Computed values

Q: What does GGA-PBEsol give for the band of the antisymmetric N-H stretch of hydrogen-bonded NH2 bonded to Hf and Si (one mode per cell) at the reacting site before the step N-HfCl3* + N2H4 → N-HfCl2(NHNH2)* + HCl (earlier: HfCl4 binds at N-H and loses Cl as HCl) on β-Si3N4(0001) with 6.0 NH2/nm² and 6.0 NH/nm² (simulation cell of 1.5 nm²) (remark: not checked against measurements)?
A: The per-cell infrared absorption intensity for light polarized normal to the surface is 43 km/mol.